V2SiGe (space group Pmmm)
functional: r2SCAN
enthalpy of formation: -0.2 eV per atom

Pb3Ge3Si2 (space group R3m)
functional: PET-OMat-S (machine-learned potential)
enthalpy of formation: 0.2 eV per atom

TaTiW2 (space group P42/mmc)
functional: PET-OMat-S (machine-learned potential)
enthalpy of formation: 0.0 eV per atom

V6OsCo (space group Pm-3)
functional: RPA@r2SCAN
enthalpy of formation: -0.2 eV per atom

NiAgAl2 (space group Fm-3m)
functional: RPA@PBEsol
remark: doubtful: it includes the strain energy of another functional's geometry
enthalpy of formation: -0.2 eV per atom

Zr2PdAuGa2 (space group P3m1), P3m1 order with 25% unlike pairs
functional: PBEsol
enthalpy of formation: -0.7 eV per atom

NbV2Pb6 (space group C222)
functional: r2SCAN
enthalpy of formation: 0.4 eV per atom

NiGaSi2O6 (space group R3)
functional: PBEsol
enthalpy of formation: -1.9 eV per atom